compound & space group & case & functional & remark & result \\
\hline
ordered MgBr0.5I1.5 & Pm & uniaxial [010] strain of +3% & r2SCAN+D3(BJ) & without LO-TO splitting & ω_max(Γ) 269 1/cm \\
ordered Sc0.4Al0.6N & Imm2 & - & PBEsol & - & compression modulus 168 GPa \\
Mg3BN3 & P4/mmm & shear strain of +3.6% between the [110] and [001] directions & r2SCAN & - & calculated E_gap 0.7 eV \\
ordered Ge0.5Sn0.5S1.5Se0.5 & Pm & - & r2SCAN+D3(BJ) & doubtful & electron effective mass m* 0.52 m_e \\
AgMg2AlO4 & I-42m & - & PET-OMat-S (machine-learned potential) & - & atomic volume 13 Å³/atom \\
Bi6Ag3PtNi2 & R-3 & biaxially strained by -0.5% in the (0001) plane & HSE06 & - & calculated E_gap 0.0 eV \\
InRuZr2 & P4/mmm & at p = 16 GPa & WC & - & DOS near EF (about ±0.2 eV) 0.766 states/eV per atom; Fermi-surface average of vF 2.782 10⁵ m/s \\
ZnK2Cs2P2 & R-3m & - & r2SCAN & without LO-TO splitting & ω_max(Γ) 414 1/cm \\